First-principles data

r2SCAN meta-GGA run on ordered Cd0.25Zn0.75O (P3m1), neutral oxygen vacancy (site 3 of 8), 48-atom cell finished: average nearest-neighbor outward relaxation at the defect site = -0.184 Å, maximum change in position of a host atom = 0.342 Å
DFT-LDA run on BaCu2PAs (I4mm), antimony-for-arsenic substitution, 1 in 5 finished: D(E) averaged from about 0.4 eV below to about 0.4 eV above E_F = 0.451 states/eV per atom
DFT (PBE) run on TiTaNbC3 (010) surface (Imm2), 6.6 Å film (remark: doubtful: it includes the strain energy of another functional's geometry) finished: specific surface energy = 1.4 J/m2
optB86b-vdW run on L12 Cu3Au (Pm-3m), (111) surface, 8.6 Å film (remark: doubtful: the k-mesh, or the interpolation on it, may be too coarse) finished: workfunction = 5.1 eV
r2SCAN+D3(BJ) run on HfTa4C5 (C2/m), neutral H interstitial, 30-atom cell, from the pure elements (remark: doubtful: it includes the strain energy of another functional's geometry) finished: formation enthalpy = 1.9 eV
DFT (PBE) run on Mg2ZnO3 (C2/m) finished: atomic volume = 10 A^3/atom
PET-OMat-S (machine-learned potential) run on Heusler MnRh2Sn (110) surface (Fm-3m), 6.6 Å film finished: specific surface energy = 1.4 J/m2
DFT-LDA run on Si2GeC (P-4m2) finished: incompressibility = 127 GPa